{"compound": "reactant complex of the gas-phase reaction Hf(CH3O)3Cp + Si(OH)3(Si(OH)3) → Hf(Si(OH)3)(CH3O)2Cp + Si(OH)3(OCH3)", "system": "singlet; second reactant: a molecular model of an oxygen vacancy, which is an Si-Si bond; surface modeled: silica", "method": "ωB97X-D3(BJ)", "Hf-O bond length (bond that breaks during the reaction) [Å]": 2.28, "hafnium-oxygen bond order from Mayer analysis for the bond that the reaction breaks": 0.33, "length of the Si-Si bond cleaved in the reaction [Å]": 2.29, "Mayer bond order of the silicon–silicon bond that breaks during the reaction": 0.91, "Hf-Si bond distance (bond that forms during the reaction) [Å]": 3.50, "Mayer bond order of the new Hf–Si bond made by the reaction": 0.00}
{"compound": "the gas-phase protolysis Hf(CH3O)3F + HF → Hf(CH3O)2F2 + CH3OH", "method": "ωB97X-D3(BJ)", "R_Hf–O (reacting bond in reactant 1) [Å]": 1.92, "MBO(Hf–O) for the reacting bond in the first reactant": 1.00, "Hirshfeld charge q_Hf in reactant 1 [e]": 0.91, "reacting H-F bond distance in reactant 2 [Å]": 0.93, "BO_Mayer(H–F) of the reacting bond in reactant 2": 0.97}